Calculated properties

Calculations on orthorhombic Hf$_{2}$Zr$_{3}$Al (Pmc2$_{1}$) with r2SCAN meta-GGA yield a shortest Zr–Zr bond length of 2.97 Å, a Hf–Al nearest-neighbor distance of 2.98 Å and a Hf–Zr nearest-neighbor distance of 3.11 Å.